Computed values

Crystal, Symmetry, Theory, Result, lab value
Ce₂K₂S₆V, C2/m, r2SCAN+rVV10 shifted to the HSE06 gap, refractive index at long wavelengths 3.51; electronic permittivity 12.3; refractive index at 589 nm 2.92; birefringence at long wavelengths 1.691; birefringence at 589 nm 0.722; onset of direct absorption at 1 per μm 0.30 eV, -
Na₂C₆O₄Br₂·4H₂O, P1̄, r2SCAN+rVV10 shifted to the HSE06 gap, refractive index at long wavelengths 1.82; electronic permittivity 3.30; refractive index at 589 nm 1.93; birefringence at long wavelengths 0.496; birefringence at 589 nm 0.645; onset of direct absorption at 1 per μm 2.38 eV, -
NH₄La(SO₄)₂ (ammonium lanthanum sulfate), P2₁/m, r2SCAN shifted to the HSE06 gap, refractive index at long wavelengths 1.60; electronic permittivity 2.57; refractive index at 589 nm 1.61; birefringence at long wavelengths 0.011; birefringence at 589 nm 0.011; Abbe number 82, NH4La(SO4)2 (phase not stated): refractive index 1.655 (least principal value)
N₂Po₃Sr₆, I4/mmm, r2SCAN+rVV10 shifted to the HSE06 gap, refractive index at long wavelengths 2.52; electronic permittivity 6.35; refractive index at 589 nm 2.72; birefringence at long wavelengths 0.150; birefringence at 589 nm 0.074; onset of direct absorption at 1 per μm 1.48 eV, -
K2HgZn2H6, P-1, r2SCAN shifted to the HSE06 gap, refractive index at long wavelengths 1.83; electronic permittivity 3.36; refractive index at 589 nm 1.91; birefringence at long wavelengths 0.122; birefringence at 589 nm 0.160; Abbe number 15, -
GePtS₄, P2/m, r2SCAN+rVV10 shifted to the HSE06 gap, refractive index at long wavelengths 3.14; electronic permittivity 9.87; refractive index at 589 nm 3.75; birefringence at long wavelengths 0.355; birefringence at 589 nm 0.386; onset of direct absorption at 1 per μm 2.17 eV, -
AgCoPaO4, Imma, r2SCAN+U shifted to the HSE06 gap, refractive index at long wavelengths 2.14; electronic permittivity 4.59; refractive index at 589 nm 2.22; birefringence at long wavelengths 0.170; birefringence at 589 nm 0.190; Abbe number 20, -
anapaite (Ca₂Fe(PO₄)₂·4H₂O), -, r2SCAN+U shifted to the HSE06 gap, refractive index at long wavelengths 1.64; electronic permittivity 2.68; refractive index at 589 nm 1.65; birefringence at long wavelengths 0.035; birefringence at 589 nm 0.036; Abbe number 67, "refractive index 1.613 (anapaite, at 589 nm, single listed index)"
Mg₂Te₃Zn, Cc, r2SCAN+rVV10 shifted to the HSE06 gap, refractive index at long wavelengths 2.42; electronic permittivity 5.84; refractive index at 589 nm 2.59; birefringence at long wavelengths 0.005; birefringence at 589 nm 0.010; Abbe number 10, -
Cu₂GeHgS₃Se, Cm, r2SCAN shifted to the HSE06 gap, refractive index at long wavelengths 3.06; electronic permittivity 9.34; refractive index at 589 nm 3.30; birefringence at long wavelengths 0.124; birefringence at 589 nm 0.153; onset of direct absorption at 1 per μm 0.96 eV, -
Cu₃F₇Na, C2/c, r2SCAN shifted to the HSE06 gap, refractive index at long wavelengths 1.54; electronic permittivity 2.37; refractive index at 589 nm 1.56; birefringence at long wavelengths 0.082; birefringence at 589 nm 0.090; Abbe number 40, -
AgO₆TeV, P3̄1c, r2SCAN shifted to the HSE06 gap, refractive index at long wavelengths 2.60; electronic permittivity 6.76; refractive index at 589 nm 3.40; birefringence at long wavelengths 0.138; birefringence at 589 nm 0.253; onset of direct absorption at 1 per μm 1.38 eV, -
CsMgAuSe2, Cmme, r2SCAN+rVV10 shifted to the HSE06 gap, refractive index at long wavelengths 2.26; electronic permittivity 5.10; refractive index at 589 nm 2.38; birefringence at long wavelengths 0.084; birefringence at 589 nm 0.093; Abbe number 13, -
F₇Gd₂Na, R3̄m, r2SCAN shifted to the HSE06 gap, refractive index at long wavelengths 1.46; electronic permittivity 2.14; refractive index at 589 nm 1.47; birefringence at long wavelengths 0.029; birefringence at 589 nm 0.030; Abbe number 110, -
InK₃La₂S₆, C2/m, r2SCAN+rVV10 shifted to the HSE06 gap, refractive index at long wavelengths 2.21; electronic permittivity 4.86; refractive index at 589 nm 2.33; birefringence at long wavelengths 0.129; birefringence at 589 nm 0.182; Abbe number 11, -
Li3Ni3MnO8, P-1, r2SCAN+U shifted to the HSE06 gap, refractive index at long wavelengths 2.38; electronic permittivity 5.67; refractive index at 589 nm 2.62; birefringence at long wavelengths 0.320; birefringence at 589 nm 0.407; onset of direct absorption at 1 per μm 2.19 eV, -
Au₂Se₄SnSr, I222, r2SCAN+rVV10 shifted to the HSE06 gap, refractive index at long wavelengths 2.78; electronic permittivity 7.72; refractive index at 589 nm 3.23; birefringence at long wavelengths 0.328; birefringence at 589 nm 0.505; onset of direct absorption at 1 per μm 2.16 eV, -
AuGe12Si16P3, P1, r2SCAN shifted to the HSE06 gap, refractive index at long wavelengths 3.82; electronic permittivity 14.6; refractive index at 589 nm 4.36; birefringence at long wavelengths 0.110; birefringence at 589 nm 0.211; onset of direct absorption at 1 per μm 0.87 eV, -
Cs₃La₂Te₆Y, C2/m, r2SCAN+rVV10 shifted to the HSE06 gap, refractive index at long wavelengths 2.42; electronic permittivity 5.84; refractive index at 589 nm 2.69; birefringence at long wavelengths 0.109; birefringence at 589 nm 0.196; onset of direct absorption at 1 per μm 2.71 eV, -
VBr₂ (vanadium(II) bromide), R3̄m, r2SCAN+U+rVV10 shifted to the HSE06 gap, refractive index at long wavelengths 1.96; electronic permittivity 3.86; refractive index at 589 nm 2.01; birefringence at long wavelengths 0.066; birefringence at 589 nm 0.076; Abbe number 31, -
F₆NiTl₂V, Fm3̄m, r2SCAN+U shifted to the HSE06 gap, refractive index at long wavelengths 1.82; electronic permittivity 3.31; refractive index at 589 nm 1.85; onset of direct absorption at 1 per μm 4.11 eV; calculated onset above band gap 1.55 eV; onset of direct absorption at 10 per μm 5.84 eV, -
Cs₂Ni₃Se₄, Fmmm, r2SCAN+rVV10 shifted to the HSE06 gap, refractive index at long wavelengths 2.52; electronic permittivity 6.37; refractive index at 589 nm 2.86; birefringence at long wavelengths 0.161; birefringence at 589 nm 0.138; onset of direct absorption at 1 per μm 2.41 eV, -
Sb3AsS6, P21/m, r2SCAN+rVV10 shifted to the HSE06 gap, refractive index at long wavelengths 3.45; electronic permittivity 11.9; refractive index at 589 nm 3.86; birefringence at long wavelengths 0.603; birefringence at 589 nm 1.010; onset of direct absorption at 1 per μm 1.00 eV, -
Ca₃EuI₂N₂, Pm, r2SCAN shifted to the HSE06 gap, refractive index at long wavelengths 2.33; electronic permittivity 5.41; refractive index at 589 nm 2.57; birefringence at long wavelengths 0.057; birefringence at 589 nm 0.153; onset of direct absorption at 1 per μm 1.72 eV, -
O₈Ta₂U, C2/m, r2SCAN shifted to the HSE06 gap, refractive index at long wavelengths 2.18; electronic permittivity 4.75; refractive index at 589 nm 2.24; birefringence at long wavelengths 0.167; birefringence at 589 nm 0.167; Abbe number 28, -
AsBr₃F₆, P1̄, r2SCAN+rVV10 shifted to the HSE06 gap, refractive index at long wavelengths 1.75; electronic permittivity 3.05; refractive index at 589 nm 1.80; birefringence at long wavelengths 0.484; birefringence at 589 nm 0.573; Abbe number 16, -
AsF₈K₂, C2/m, r2SCAN shifted to the HSE06 gap, refractive index at long wavelengths 1.38; electronic permittivity 1.90; refractive index at 589 nm 1.39; birefringence at long wavelengths 0.130; birefringence at 589 nm 0.151; Abbe number 43, -
PrTbO2Br2, P4mm, r2SCAN+rVV10 shifted to the HSE06 gap, refractive index at long wavelengths 2.04; electronic permittivity 4.16; refractive index at 589 nm 2.08; birefringence at long wavelengths 0.072; birefringence at 589 nm 0.075; Abbe number 35, -
Cl₆In₂MnTl₂, C2/m, r2SCAN+U+rVV10 shifted to the HSE06 gap, refractive index at long wavelengths 2.08; electronic permittivity 4.34; refractive index at 589 nm 2.20; birefringence at long wavelengths 0.110; birefringence at 589 nm 0.168; onset of direct absorption at 1 per μm 3.02 eV, -
CuF₇Sr₂, C2/c, r2SCAN shifted to the HSE06 gap, refractive index at long wavelengths 1.56; electronic permittivity 2.43; refractive index at 589 nm 1.60; birefringence at long wavelengths 0.184; birefringence at 589 nm 0.211; Abbe number 14, -
KAlP2S7, C2, r2SCAN shifted to the HSE06 gap, refractive index at long wavelengths 2.17; electronic permittivity 4.72; refractive index at 589 nm 2.26; birefringence at long wavelengths 0.144; birefringence at 589 nm 0.178; Abbe number 18, -
C₁₂H₁₇AlK₄O₁₈, P1̄, r2SCAN+rVV10 shifted to the HSE06 gap, refractive index at long wavelengths 1.57; electronic permittivity 2.45; refractive index at 589 nm 1.58; birefringence at long wavelengths 0.055; birefringence at 589 nm 0.058; Abbe number 65, -